Calculated properties

InGa4BAs6 (space group P3m1) | GFN1-xTB (tight binding) | Voigt–Reuss–Hill shear modulus: 27.11 GPa | E_VRH: 71.78 GPa | stiffness matrix element C11: 103.9 GPa | stiffness matrix element C12: 49.94 GPa | stiffness matrix element C13: 42.15 GPa | stiffness matrix element C33: 138.4 GPa
CuAgCdGeTe4 (space group I-4) | DFT-PBEsol | Voigt–Reuss–Hill shear modulus: 17.45 GPa | E_VRH: 46.90 GPa | max. Γ phonon freq. (computed cell): 216.3 cm-1 | ΔH_mix relative to Cu2CdGeTe4 (I-42m) and Ag2CdGeTe4 (I-42m): -1.306 meV atom⁻¹ | VRH Poisson's ratio: 0.344 | polycrystalline longitudinal elastic wave velocity vl: 3.469 km s⁻¹